Simulation summary

* RbSc3Ta2W2O16 (P2/c): G0W0 from r²SCAN bandgap calculated with G0W0 5.44 eV
* SrTh(BO3)2 (Pmn21), (010) surface, against: GaN: HSE06, as a correction to r²SCAN (remark: about 2.1 eV more on a face of like energy) ionization energy (HSE06) 4.23 eV, electron affinity χ calculated with HSE06 -2.37 eV
* orthorhombic Zn6As3Br2Cl (I2_12_12_1): r²SCAN+rVV10 density 4.70 g/cm3, energy relative to competing phases 29 meV atom⁻¹, atomisation energy per atom 2.49 eV/atom
* rhombohedral CaFeHfSb2(PO4)6 (R3): r²SCAN+U (remark: the magnetic order is undecided) maximum local moment m_max 3.46 μ_B, μ_0M_s 0.10 T, min(E_non-FM) − EFM 0.0 meV per magnetic atom
* tetragonal CsBa4O4 (I4/m): r²SCAN density 5.40 g/cm3, energy relative to competing phases 128 meV atom⁻¹, atomisation energy per atom 4.57 eV/atom, D(EF) 0.12 per eV per atom
* orthorhombic TaMoS4 (Pmma): r²SCAN net magnetization 0.00 μB per atom
* orthorhombic Hf3CoPt2SnSb2 (Imm2), neutral Co vacancy defect: r²SCAN change in total supercell magnetisation on introducing a vacancy 0.00 μ_B
* monoclinic Fe3Ir2 (C2/m): r²SCAN net magnetization 0.00 μB per atom
* monoclinic Rh2BiSb (P2_1/m), (0 0 1) face: r²SCAN (remark: on (001), next to Rh) activation barrier Ea for H2(ads) dissociation calculated with the r2SCAN functional 0.10 eV, H2 dissociation TS energy (r2SCAN) -0.10 eV, final-state energy for H2 dissociation onto adjacent sites (r2SCAN) -0.15 eV
* tetragonal Cs2SrTi2O6 (I4/mmm): r²SCAN net magnetization 0.00 μB per atom
* GdCu18In9Ga8O36 (P-3m1): r²SCAN, without spin-orbit coupling, at 300 K electron density-of-states effective mass 0.47 m_e, m*_DOS,h 8.46 m_e
* MgNiAs (F-43m): r²SCAN+rVV10 bulk modulus 107 GPa
* cubic Pd16Se7 (I-43m): GGA-PBEsol bulk modulus 135 GPa
* rhombohedral Sc3HfZrCN4 (R3m): r²SCAN modulus of rigidity (G) 178 GPa, Young's modulus 424 GPa
* Li2VF6 (Pnma), (110) surface: r²SCAN+rVV10 ionisation energy I at the semilocal level 7.27 eV, CBM depth below vacuum (semi-local functional) 6.38 eV
* Cs2Cu2SnS4 (Ibam): r²SCAN+rVV10 average volume per atom 25.2 Å3/atom